Q: What does transition-state theory on ωB97M-V//r2SCAN+rVV10 give for the reaction MoOF3* + H2 → MoHF3(OH)* on amorphous HfO2 with 6.7 OH per nm², carrying the product of O-H* + MoOF4 → O-MoOF3* + HF (1.19 nm² cell, gas at 10 Pa) (remark: not checked against measurements; one patch of a glass that a learned potential made; the precursor's own reaction is doubtful; with estimated vibrations)?
A: The lg(k/s⁻¹) for the reaction starting from the adsorbed state, 250 °C is -8.7.